DFT results

Ba₃YAs₃ in P2₁/c | r2SCAN+rVV10 shifted to the HSE06 gap | calculated onset above band gap 0.08 eV | onset of direct absorption at 10 per μm 2.29 eV | direct absorption at 589 nm 5.2 per μm | efficiency of an ideal solar cell 0.5 μm thick by direct absorption 20.5 %
Cs₃La₂DyTe₆ in C2/m | r2SCAN+rVV10 shifted to the HSE06 gap (remark: 4f levels left out) | calculated onset above band gap 0.59 eV | onset of direct absorption at 10 per μm 2.81 eV | direct absorption at 589 nm 0.00 per μm | efficiency of an ideal solar cell 0.5 μm thick by direct absorption 6.8 %
copper antimony disulfide (CuSbS₂) in C2/c | r2SCAN shifted to the HSE06 gap | calculated onset above band gap 0.09 eV | onset of direct absorption at 10 per μm 2.12 eV | direct absorption at 589 nm 9.3 per μm | efficiency of an ideal solar cell 0.5 μm thick by direct absorption 21.6 %
Cs2BaCu2H6 in C2/m | r2SCAN shifted to the HSE06 gap | calculated onset above band gap 0.28 eV | onset of direct absorption at 10 per μm 3.42 eV | direct absorption at 589 nm 0.00 per μm | efficiency of an ideal solar cell 0.5 μm thick by direct absorption 10.5 %